Simulation summary

Formula & Symmetry & System & Method & Remark & Result & observed \\
\hline
CuGeSbSe & R3m & - & r2SCAN & - & density 5.718 g/cm3; ⟨dNN⟩ 2.444 angstrom; lattice parameter a 4.106 angstrom; unit-cell edge length c 20.11 angstrom; ⟨dNN⟩ (Sb site, 4-fold coordination) 2.637 angstrom & - \\
lead metastannate (PbSnO3) & C2/m & pressure: 6 GPa & r2SCAN & - & density 8.688 g/cm3; ⟨dNN⟩ 2.078 angstrom; min. NN distance for Pb 2.241 angstrom & PbSnO3 (phase not stated) at ambient pressure: density = 8.1 g/cm³ \\
Sc2Ru4GaZn & P4/mmm & - & r2SCAN & - & density 8.804 g/cm3; ⟨dNN⟩ 2.674 angstrom; lattice parameter a 4.377 angstrom; unit-cell edge length c 6.196 angstrom; ⟨dNN⟩ (Zn site, 8-fold coordination) 2.696 angstrom & - \\
La2CrCu3P4 & P-4m2 & - & PBEsol & - & density 6.509 g/cm3; ⟨dNN⟩ 2.516 angstrom; lattice parameter a 4.172 angstrom; unit-cell edge length c 9.446 angstrom; average distance from the Cu site to the atoms in its nearest-neighbour shell 2.382 angstrom & - \\
AgLiIn2Te4 & Aem2 & - & PBEsol & - & density 5.431 g/cm3; ⟨dNN⟩ 2.723 angstrom; lattice parameter a 9.067 angstrom; unit-cell parameter b 9.089 angstrom; unit-cell edge length c 12.69 angstrom & - \\
Ta3Co2 & I4/mmm & - & r2SCAN & - & density 14.69 g/cm3; ⟨dNN⟩ 2.592 angstrom; lattice parameter a 3.116 angstrom; unit-cell edge length c 15.39 angstrom; ⟨dNN⟩ (Co site, 14-fold coordination) 2.777 angstrom & - \\
Ba2Ag2SnSe4S & Cm & - & PBEsol & - & density 6.226 g/cm3; ⟨dNN⟩ 2.753 angstrom; lattice parameter a 12.93 angstrom; unit-cell parameter b 4.203 angstrom; unit-cell edge length c 10.69 angstrom; β (conventional cell) 118.4 deg & - \\
LaGeO2Br & I4mm & - & r2SCAN & - & density 5.512 g/cm3; ⟨dNN⟩ 2.418 angstrom; lattice parameter a 3.941 angstrom; unit-cell edge length c 12.54 angstrom; ⟨dNN⟩ (Ge site, 4-fold coordination) 2.164 angstrom & - \\
Mn5Si2 & C2/m & - & r2SCAN & doubtful & density 6.887 g/cm3; ⟨dNN⟩ 2.424 angstrom; lattice parameter a 6.900 angstrom; unit-cell parameter b 3.988 angstrom; unit-cell edge length c 6.242 angstrom; β (conventional cell) 111.7 deg & Mn5Si2 (low-temperature, Mn5Si2 type, P41212): density = 6.353 g/cm³ \\
CsTlMg2Sb2 & P-3m1 & - & PBEsol & - & density 5.351 g/cm3; ⟨dNN⟩ 3.152 angstrom; lattice parameter a 5.002 angstrom; unit-cell edge length c 9.014 angstrom; ⟨dNN⟩ (Mg site, 3-fold coordination) 2.975 angstrom & - \\
NiAuSb4 & P4/mmm & - & r2SCAN & - & density 8.527 g/cm3; ⟨dNN⟩ 2.813 angstrom; lattice parameter a 4.625 angstrom; unit-cell edge length c 6.761 angstrom; ⟨dNN⟩ (Sb site, 9-fold coordination) 3.073 angstrom & - \\
Hf3TaAl2C2 & P-3m1 & P-3m1-ordered, unlike-pair fraction 0% & r2SCAN & - & density 10.38 g/cm3; ⟨dNN⟩ 2.409 angstrom; lattice parameter a 3.214 angstrom; unit-cell edge length c 28.41 angstrom & - \\
Co2Cu7 & P-31m & - & r2SCAN & - & density 9.181 g/cm3; ⟨dNN⟩ 2.500 angstrom; lattice parameter a 4.334 angstrom; unit-cell edge length c 6.255 angstrom; ⟨dNN⟩ (Co site, 12-fold coordination) 2.519 angstrom & - \\
Au2Cu2SnBi & Cmmm & - & r2SCAN & - & density 12.22 g/cm3; ⟨dNN⟩ 2.700 angstrom; lattice parameter a 6.002 angstrom; unit-cell parameter b 12.68 angstrom; unit-cell edge length c 6.059 angstrom & - \\
K2ZrTaN6 & P4/mmm & P4/mmm-ordered, unlike-pair fraction 33% & r2SCAN & - & density 4.829 g/cm3; ⟨dNN⟩ 2.253 angstrom & - \\
Hf3TaTi4 & P4/mmm & - & PBEsol & - & density 10.15 g/cm3; ⟨dNN⟩ 2.826 angstrom; lattice parameter a 3.461 angstrom; unit-cell edge length c 12.40 angstrom; average distance from the Ti site to the atoms in its nearest-neighbour shell 3.010 angstrom & - \\